CoSi$_{2}$(375) surface, CaF2 type, unreconstructed, vicinal of (111), intact Si-Co-Si terrace layer, 3rd lowest-energy edge (PBEsol, midpoint μ), min. CN = 4 at Co, ΔN_Si = −1 per period vs. bulk + terraces by RPBE on rescaled PBEsol geometries (remark: not checked against measurements) → work function 4.53 eV
Ru(0001) under 3% of biaxial tension by RPBE → work function 4.70 eV
Rh$_{2}$Si(100) surface [Pnma], outer planes as cut: Si/Si/Rh/Rh at depths of 0.0/0.3/0.7/1.4 Å, axes: 5.5 × 3.9 × 7.4 Å by optB88-vdW//rev-vdW-DF2 (remark: not checked against measurements) → work function 4.88 eV
Ti(0001) under 3% of biaxial tension by r2SCAN+rVV10 → work function 3.99 eV
Cu [Fm$\bar{3}$m], (111) cleavage with H occupying interstitial sites on the fracture plane, 36.17 H nm⁻² = 2 H per 2D primitive cell, cell charge q = 0, layer spacing d = 2.06 Å at the cut, H-bearing surface relaxed after cleavage by r2SCAN → work function (of the face with H) 4.88 eV
TiSi$_{2}$(111) surface [Fddd], outer planes as cut: Si/Si/Ti/Ti at depths of 0.0/0.9/1.3/2.2 Å, axes: 4.8 × 8.3 × 8.5 Å by r2SCAN+rVV10//rev-vdW-DF2 (remark: not checked against measurements) → work function 4.58 eV [measured: TiSi2 (Fddd): work function = 4 eV]
single-crystal molybdenum with (100) surface orientation by PBEsol → work function 4.10 eV
HfSi(111) surface [Pnma], outer planes as cut: Si/Si/Hf/Si at depths of 0.0/0.4/1.0/1.2 Å, axes: 6.9 × 3.8 × 5.2 Å by r2SCAN+rVV10//rev-vdW-DF2 (remark: not checked against measurements) → work function 4.70 eV
Al(221) surface [Fm$\bar{3}$m], vicinal to (111), no surface reconstruction by r2SCAN+rVV10 on rescaled PBEsol geometries (remark: not checked against measurements) → work function 4.15 eV [measured: Al (fcc, Fm-3m): work function = 4.08 eV]
ZrSi$_{2}$(011) surface [Cmcm], outer planes as cut: Si/Zr/Si2/Zr at depths of 0.0/0.2/0.7/1.2 Å, axes: 3.7 × 14.8 × 3.7 Å by RPBE//rev-vdW-DF2 (remark: not checked against measurements; the surface reconstructs far from this termination) → work function 3.64 eV [measured: ZrSi2 (Cmcm): work function = 3.95 eV]
Rh [Fm-3m], (553) surface, unreconstructed, vicinal to (111) by LDA on rescaled PBEsol geometries (remark: not checked against measurements) → work function 5.27 eV [measured: Rh (Fm-3m): work function = 4.58 eV (carefully out-gassed surface, thermionic emission)]
VSi$_{2}$(20$\bar{2}$1) surface [P6$_{2}$22], outer planes as cut: VSi2/Si/VSi/VSi2 at depths of 0.0/0.6/0.7/1.3 Å by rev-vdW-DF2 (remark: not checked against measurements) → work function 4.34 eV [measured: VSi2 (P6222): work function = 3.2 eV (298 K)]
WAl$_{5}$(10$\bar{1}$1) surface [P6$_{3}$22], outer planes as cut: Al/Al/Al/Al at depths of 0.0/0.3/0.6/0.9 Å, number 1 by rising energy of 2 such terminations, which differ deeper down by r2SCAN+rVV10//rev-vdW-DF2 (remark: not checked against measurements) → work function 4.46 eV
CuAl2 [I4/mcm], (211) surface, outer planes as cut: Cu/Cu/Al/Al at depths of 0.0/1.2/1.4/1.7 Å, axes: 6.0 × 6.0 × 4.9 Å by r2SCAN+rVV10//rev-vdW-DF2 (remark: not checked against measurements) → work function 4.12 eV
bare TiN(111), ending in Ti by r2SCAN+rVV10 (remark: the slab's magnetism is unchecked; the slab's magnetism is probably much exaggerated) → work function 4.57 eV
ScSi(130) surface [Cmcm], outer planes as cut: Si/Sc/Sc/Si at depths of 0.0/0.4/0.8/1.2 Å, axes: 4.0 × 9.9 × 3.7 Å by RPBE//rev-vdW-DF2 (remark: not checked against measurements) → work function 3.85 eV